Simulation summary

DFT-r2SCAN run on orthorhombic TiFeSi2 (space group Pbam, No. 55) finished: theoretical energy gap = 0.0 eV
DFT-HSE06 run on monoclinic Rb3Sc3Po2Se4 (space group C2/m, No. 12) finished: theoretical energy gap = 1.9 eV
DFT-r2SCAN run on orthorhombic SrNd2Os3Si9 (space group Fmm2, No. 42) (remark: 4f levels left out) finished: theoretical energy gap = 0.0 eV
DFT-HSE06 run on Li2C5O5·2H2O (space group C2/c) finished: theoretical energy gap = 2.4 eV
DFT-HSE06 run on Ag2Hg2InV3O12 (space group Cc) finished: theoretical energy gap = 3.0 eV
DFT-HSE06 run on triclinic MoSi14PN32 (space group P1, No. 1) finished: theoretical energy gap = 3.4 eV
DFT-r2SCAN run on monoclinic Mg2HgCd2Au2I12 (space group P21/m, No. 11) finished: theoretical energy gap = 1.1 eV
DFT-HSE06 run on triclinic ordered Hf0.25Zr0.75O2 (space group P-1, No. 2) finished: theoretical energy gap = 5.3 eV
DFT-HSE06 run on rhombohedral NaGdGe30Te24Se8 (space group R3m, No. 160) finished: theoretical energy gap = 0.8 eV
HSE06+D3 run on rhombohedral InSnI3 (space group R-3, No. 148) finished: theoretical energy gap = 1.6 eV
GW (G₀W₀@HSE06) run on orthorhombic LaDy5Al6O18 (space group Pmc21, No. 26), start: HSE06 (remark: 4f levels left out) finished: theoretical energy gap = 8.1 eV
PBE0 run on MgBe2(PO4)2 (space group P-3) finished: theoretical energy gap = 9.0 eV